DFT results

Calculations on ZnBeSe2 in I-42d with AMSET without the carriers' screening of phonons (r2SCAN's bands fitted to HSE06's, with spin-orbit coupling) yield an AMSET-calculated electron mobility μe at 600 K of 60 cm2/V·s, a (S²σ)_max (n-type, T = 600 K, AMSET) of 14.9 μW/(cm K²), a thermoelectric power from AMSET for 10¹⁹ electrons/cm³ at 600 K of -300 uV/K, a peak n-type ZT at 600 K with an assumed lattice thermal conductivity of 0.44, a μe (AMSET, 600 K, second-best axis) of 66 cm2/V·s and a Fröhlich scattering rate for electrons in the pristine material at 600 K of 92.0 per ps.
With GGA-PBEsol, we obtain for Mo3 S4 in R-3 a shear modulus of elasticity of 34 GPa and a tensile modulus of 89 GPa.
With r2SCAN+U, we obtain for F8 Ni3 Tl2 in R-3m (remark: the magnetic order is undecided) a highest magnetic moment on any atom of 1.75 μ_B, a spontaneous magnetization of 0.33 T and an E(lowest non-FM order) − E(FM) of 0.0 meV per magnetic atom.
Calculations on C1 N3 Zr4 in R-3m with time-dependent r2SCAN yield a TDDFT principal electron energy-loss peak position of 22.0 eV.
Calculations on P1 Ti2 in Pnma with r2SCAN meta-GGA yield a computed energy band gap of 0.00 eV.
Calculations on Sc2CuAl3 in R-3m with r2SCAN meta-GGA yield a minimum over directions of the r2SCAN phonon-limited resistivity ρ at room temperature of 13.38 μΩ cm, a resistivity ratio of the least conductive to the most conductive direction at the r2SCAN level of 1.29, a Ziman resistivity ρe-ph at T = 77 K (r²SCAN) of 1.75 μΩ cm, a r2SCAN phonon-limited TCR at room temperature of 0.385 % per K, a r2SCAN Drude scattering time τ at room temperature of 13.5 fs and an unscreened plasma frequency ωp from the r²SCAN functional of 4.81 eV.
Calculations on MgAl2GeN4 in Pmn21 with r2SCAN+rVV10 yield an E_f of -1.23 eV per atom.
With r2SCAN meta-GGA, we obtain for the (10-11) surface of Ho6BiO12 in R-3 a surface energy per unit area of 1.15 J/m^2.
With r2SCAN meta-GGA, we obtain for Mn1 Si1 Sm1 in P4/nmm a luminous transmittance in daylight (10 nm film) of 26 %, a −Re(ε)/Im(ε) at a wavelength of 633 nm of 0.00, a reflectance R at λ = 633 nm of 50 %, a reflectivity difference ΔR between polarisations at λ = 633 nm of 5 points, an imaginary part of the interband dielectric function averaged over 800–2500 nm of 24.6 and a spectrally averaged (700–1350 nm) volume-normalised absorption of a small nanosphere in water of 4.2 μm² per μm³.
Calculations on barium monoferrite in Cmc21 with r2SCAN+U yield a ρ_calc of 4.77 g/cc and a decomposition energy ΔEd (compound minus competing phases) of -24 meV atom⁻¹. Experimentally, it has a density of 4.806 g/cm³ (orthorhombic, X-ray density, XRD Rietveld refinement).
With r2SCAN+rVV10, we obtain for Mo2TeSe3 in Pbcm a cell volume per atom of 22.0 Å3/atom.
Calculations on As4 Se8 Si1 in F-43m with r2SCAN+rVV10 yield an E_f of -0.17 eV per atom.
Calculations on Ga4 S8 Sn1 in R3m with HSEsol yield an E_f of -0.63 eV per atom.
Calculations on the (100) surface of BaCaCoN2 in C2/m with r2SCAN meta-GGA yield a surface energy per unit area of 0.62 J/m^2.
With r2SCAN meta-GGA, we obtain for Bi1 C1 Sc3 in Pm-3m a degree of cancellation of the positive thermal expansivity contribution by negative-γ phonon modes at room temperature (r2SCAN meta-GGA) of 0.00 % and an orientationally averaged coefficient of linear thermal expansion αL at room temperature from fully quasiharmonic r²SCAN calculations of 10.9 ppm/K.
Calculations on In1 Na1 Te2 in I-42d with r2SCAN, of the electrons alone, at long wavelengths yield a n_max − n_min of 0.018 and an index of refraction (n) of 2.393.